Computed values

Compound	Space group	experiment	Functional	Result
RuPt	C2/m	-	DFT (PBEsol)	crystallographic density Dx 17.34 g/cc; average nearest-neighbour interatomic distance 2.667 Å; length of lattice vector a 10.00 Å; unit-cell parameter b 2.716 Å; lattice constant c 4.713 Å; β (conventional cell) 117.6 °
Zn3CdS3Se	Cm	-	DFT (PBEsol)	crystallographic density Dx 4.705 g/cc; average nearest-neighbour interatomic distance 2.364 Å; length of lattice vector a 14.49 Å; unit-cell parameter b 3.912 Å; lattice constant c 6.800 Å; β (conventional cell) 117.7 °
Na3Li5Se4	P-43m	-	DFT (PBE)	crystallographic density Dx 2.692 g/cc; average nearest-neighbour interatomic distance 2.722 Å; length of lattice vector a 6.373 Å; average distance from Li to its 4 nearest neighbors 2.737 Å; average distance from Na to its 4 nearest neighbors 2.800 Å
Sr4Nb2TiPbO12	P4/mmm	-	DFT (PBEsol)	crystallographic density Dx 5.912 g/cc; average nearest-neighbour interatomic distance 2.132 Å; length of lattice vector a 5.787 Å; lattice constant c 8.248 Å; average distance from Ti to its 6 nearest neighbors 1.958 Å; average distance from Pb to its 6 nearest neighbors 2.231 Å
TiNb3C4	Pm-3m	-	DFT (PBEsol)	crystallographic density Dx 7.222 g/cc; average nearest-neighbour interatomic distance 2.208 Å; length of lattice vector a 4.416 Å; average distance from Ti to its 6 nearest neighbors 2.208 Å; average distance from Nb to its 6 nearest neighbors 2.208 Å
Sc4CN3	Pm-3m	-	DFT (PBE)	crystallographic density Dx 4.114 g/cc; average nearest-neighbour interatomic distance 2.277 Å; length of lattice vector a 4.553 Å; average distance from N to its 6 nearest neighbors 2.277 Å; average distance from C to its 6 nearest neighbors 2.277 Å
Li3PSeS3	Cm	-	DFT (LDA)	crystallographic density Dx 2.477 g/cc; average nearest-neighbour interatomic distance 2.186 Å; length of lattice vector a 7.855 Å; unit-cell parameter b 7.849 Å; lattice constant c 6.266 Å; β (conventional cell) 128.0 °
Fe2P-type Pt2Ge	-	a = 6.683, c = 3.527 Å (Fe2P type)	DFT (r2SCAN)	crystallographic density Dx 16.53 g/cc; average nearest-neighbour interatomic distance 2.485 Å; length of lattice vector a 6.724 Å; lattice constant c 3.561 Å; average distance from Ge to its 3 nearest neighbors 2.472 Å
FeRu	C2/m	-	DFT (PBEsol)	crystallographic density Dx 11.15 g/cc; average nearest-neighbour interatomic distance 2.489 Å; length of lattice vector a 9.196 Å; unit-cell parameter b 2.596 Å; lattice constant c 4.419 Å; β (conventional cell) 117.7 °
CaMg2	P6_3/mmc	-	DFT (r2SCAN)	crystallographic density Dx 1.737 g/cc; average nearest-neighbour interatomic distance 3.254 Å; closest atom–atom distance 3.090 Å
PdPt7Se8	Pm	-	DFT (PBEsol)	crystallographic density Dx 11.21 g/cc; average nearest-neighbour interatomic distance 2.430 Å; length of lattice vector a 6.703 Å; unit-cell parameter b 6.919 Å; lattice constant c 6.718 Å; β (conventional cell) 90.10 °
W3Si2Ge4	Fmm2	-	DFT (PBE)	crystallographic density Dx 11.16 g/cc; average nearest-neighbour interatomic distance 2.660 Å; length of lattice vector a 4.676 Å; unit-cell parameter b 14.03 Å; lattice constant c 8.145 Å; average distance from Si to its 10 nearest neighbors 2.702 Å
MgCd2Zn3O6	Pm	-	DFT (PBE)	crystallographic density Dx 6.397 g/cc; average nearest-neighbour interatomic distance 2.087 Å; length of lattice vector a 5.529 Å; unit-cell parameter b 3.183 Å; lattice constant c 7.988 Å; β (conventional cell) 91.75 °
HfZrSiGeO8	I-4m2	-	DFT (PBE)	crystallographic density Dx 5.934 g/cc; average nearest-neighbour interatomic distance 1.783 Å; length of lattice vector a 6.719 Å; lattice constant c 6.179 Å; average distance from Si to its 4 nearest neighbors 1.656 Å
HfZrTi6Si8	Cmmm	-	DFT (PBEsol)	crystallographic density Dx 5.436 g/cc; average nearest-neighbour interatomic distance 2.623 Å; length of lattice vector a 7.307 Å; unit-cell parameter b 8.542 Å; lattice constant c 7.650 Å; average distance from Hf to its 12 nearest neighbors 2.795 Å
Co2RuAl3	P-3m1	-	DFT (PBEsol)	crystallographic density Dx 6.949 g/cc; average nearest-neighbour interatomic distance 2.459 Å; length of lattice vector a 4.069 Å; lattice constant c 4.997 Å; average distance from Ru to its 8 nearest neighbors 2.505 Å; average distance from Co to its 8 nearest neighbors 2.489 Å